HSE06 hybrid DFT gives the point defect Fe_Hf in ordered Hf0.5Zr0.5O2 [Pc] (spin-polarized, total moment 5 μB at charge state +1 and 6 μB at charge state 0) (remark: the same atoms are lower as another defect; the spin is unsure; such values missed their lab check) an emission width at 0 K (electron capture at charge +1) of 0.60 eV.
DD-r²SCAN gives Zn on Si's site next to interstitial Na in diamond cubic Si [Fd-3m] (net spin 1 μB at charge 0 and 0 μB at charge -1) (remark: such values missed their lab check) an emission width at 0 K (electron capture at charge 0) of 0.17 eV and an emission width at 0 K (hole capture at charge -1) of 0.05 eV.
HISS predicts that the point defect Nb_Zr in monoclinic ZrO2 (spin-polarized, total moment 1 μB at charge state 0 and 2 μB at charge state -1) (remark: the host also self-traps holes; such values missed their lab check) has an emission width at 0 K (hole capture at charge -1) of 0.59 eV.
DD-r²SCAN gives the point defect Mo_Al in corundum (Al2O3) (spin-polarized, total moment 2 μB at charge state +1 and 3 μB at charge state 0) (remark: such values missed their lab check) an emission width at 0 K (electron capture at charge +1) of 0.79 eV and an emission width at 0 K (hole capture at charge 0) of 0.77 eV.